Computed values

DFT (r2SCAN) run on hexagonal CaPt2Al3 (P6/mmm, No. 191) finished: Vzz at the Pt nucleus = 10.4 ×10²¹ V/m², electric field gradient asymmetry η at the platinum nucleus = 0.84
DFT (r2SCAN) run on tetragonal Sc5AuZn4 (P4/mmm, No. 123) finished: Vzz at the Au nucleus = -10.4 ×10²¹ V/m², electric field gradient asymmetry η at the gold nucleus = 0.00, Au NQCC (absolute value) = 137 MHz, highest-frequency Au NQR line = 68.5 MHz
DFT (r2SCAN) run on orthorhombic TmPtGe2 (Immm, No. 71) finished: Vzz at the Pt nucleus = 5.44 ×10²¹ V/m², electric field gradient asymmetry η at the platinum nucleus = 0.71
DFT (r2SCAN) run on tetragonal CaRhIrGe2 (I-4m2, No. 119) finished: Vzz at the Ir nucleus = 3.04 ×10²¹ V/m², electric field gradient asymmetry η at the iridium nucleus = 0.00, Ir NQCC (absolute value) = 59.9 MHz, highest-frequency Ir NQR line = 30.0 MHz
DFT (r2SCAN) run on NiRh6Ir (P4/mmm) finished: Vzz at the Ir nucleus = -1.36 ×10²¹ V/m², electric field gradient asymmetry η at the iridium nucleus = 0.00
DFT (r2SCAN) run on rhombohedral La3Rh8Au (R-3m, No. 166) finished: Vzz at the Au nucleus = -35.7 ×10²¹ V/m², electric field gradient asymmetry η at the gold nucleus = 0.00, Au NQCC (absolute value) = 472 MHz, highest-frequency Au NQR line = 236 MHz
r2SCAN+rVV10 run on monoclinic IrCl4F6 (P21/c, No. 14) finished: Vzz at the Ir nucleus = -6.56 ×10²¹ V/m², electric field gradient asymmetry η at the iridium nucleus = 0.42, Ir NQCC (absolute value) = 129 MHz, highest-frequency Ir NQR line = 66.6 MHz
DFT (r2SCAN) run on monoclinic Na3OsN2 (P21/c, No. 14) finished: Vzz at the Os nucleus = 14.1 ×10²¹ V/m², electric field gradient asymmetry η at the osmium nucleus = 0.84, Os NQCC (absolute value) = 294 MHz, highest-frequency Os NQR line = 163 MHz
DFT (r2SCAN) run on hexagonal Y3IrPt2Sn3 (P-62m, No. 189) finished: Vzz at the Pt nucleus = 39.5 ×10²¹ V/m², electric field gradient asymmetry η at the platinum nucleus = 0.00
r2SCAN+U run on CrSnIrO6 (P42nm) finished: Vzz at the Ir nucleus = 24.1 ×10²¹ V/m², electric field gradient asymmetry η at the iridium nucleus = 0.18, Ir NQCC (absolute value) = 475 MHz, highest-frequency Ir NQR line = 239 MHz
r2SCAN+rVV10 run on orthorhombic SrAu2GeSe4 (I222, No. 23) finished: Vzz at the Au nucleus = -40.1 ×10²¹ V/m², electric field gradient asymmetry η at the gold nucleus = 0.00
DFT (r2SCAN) run on RuRh2Au (P4/mmm) finished: Vzz at the Au nucleus = 6.89 ×10²¹ V/m², electric field gradient asymmetry η at the gold nucleus = 0.00, Au NQCC (absolute value) = 91.1 MHz, highest-frequency Au NQR line = 45.5 MHz
DFT (r2SCAN) run on rhombohedral Sc2Pt3Al (R-3m, No. 166) finished: Vzz at the Pt nucleus = -16.7 ×10²¹ V/m², electric field gradient asymmetry η at the platinum nucleus = 0.83
DFT (r2SCAN) run on triclinic Rh3IrCu (P-1, No. 2) finished: Vzz at the Ir nucleus = 6.81 ×10²¹ V/m², electric field gradient asymmetry η at the iridium nucleus = 0.32, Ir NQCC (absolute value) = 134 MHz, highest-frequency Ir NQR line = 68.3 MHz
DFT (r2SCAN) run on V2Ir9Pt (P4/mmm) finished: Vzz at the Pt nucleus = 5.63 ×10²¹ V/m², electric field gradient asymmetry η at the platinum nucleus = 0.00
r2SCAN+rVV10 run on RbAgHgSe2 (C2/m) finished: Vzz at the Hg nucleus = 39.0 ×10²¹ V/m², electric field gradient asymmetry η at the mercury nucleus = 0.34, Hg NQCC (absolute value) = 365 MHz, highest-frequency Hg NQR line = 186 MHz
DFT (r2SCAN) run on orthorhombic TiRuPtCu (Pmmm, No. 47) finished: Vzz at the Pt nucleus = 16.7 ×10²¹ V/m², electric field gradient asymmetry η at the platinum nucleus = 0.13
DFT (r2SCAN) run on cubic Au6SiBi2 (Fm-3m, No. 225) finished: Vzz at the Au nucleus = -9.53 ×10²¹ V/m², electric field gradient asymmetry η at the gold nucleus = 0.00, Au NQCC (absolute value) = 126 MHz, highest-frequency Au NQR line = 63.0 MHz
DFT (r2SCAN) run on monoclinic Ti8V2Ir (C2/m, No. 12) finished: Vzz at the Ir nucleus = 2.56 ×10²¹ V/m², electric field gradient asymmetry η at the iridium nucleus = 0.01
DFT (r2SCAN) run on Fe4Pd3Pt2 (C2/m) finished: Vzz at the Pt nucleus = 5.19 ×10²¹ V/m², electric field gradient asymmetry η at the platinum nucleus = 0.51
DFT (r2SCAN) run on Ho2Au (Pnma) finished: Vzz at the Au nucleus = -17.3 ×10²¹ V/m², electric field gradient asymmetry η at the gold nucleus = 0.82, Au NQCC (absolute value) = 229 MHz, highest-frequency Au NQR line = 127 MHz
DFT (r2SCAN) run on trigonal NiAuBi2 (P-3m1, No. 164) finished: Vzz at the Au nucleus = -18.5 ×10²¹ V/m², electric field gradient asymmetry η at the gold nucleus = 0.00
DFT (r2SCAN) run on orthorhombic Ir3Au2In8 (Cmmm, No. 65) finished: Vzz at the Au nucleus = 4.18 ×10²¹ V/m², electric field gradient asymmetry η at the gold nucleus = 0.06, Au NQCC (absolute value) = 55.3 MHz, highest-frequency Au NQR line = 27.7 MHz
DFT (r2SCAN) run on tetragonal Y2Ru3PtSi4 (P-4m2, No. 115) finished: Vzz at the Pt nucleus = 0.85 ×10²¹ V/m², electric field gradient asymmetry η at the platinum nucleus = 0.00